GaN, Fe(Ga)-F(i), M_tot = 3 μ_B at q = +1, M_tot = 4 μ_B at q = 0, metastable state at q = +1 by r2SCAN + one-dimensional multiphonon theory with HSE06 coupling (remark: the same atoms are lower as another defect; the pair isn't bound at some charges; one charge would lose its carrier to a band; such values missed their lab check badly, and real capture can be far faster) → direct multiphonon-emission cross section for valence-band hole capture at 300 K, q = 0 7.4e-16 cm²
Mo(110) with no preadsorbed species, gain peak (mostly the rock of CH3 bonded to C) in the infrared difference spectrum (after less before, reacting groups only, field normal to the surface, 20 cm-1 line width) of the step SiH3(NiPr2) → SiH3* + NiPr2*, cell area 1.1 nm² by r2SCAN+rVV10 (remark: such values missed their lab check in r2SCAN+rVV10; the product may have lower forms) → ν̃_harm 1182 1/cm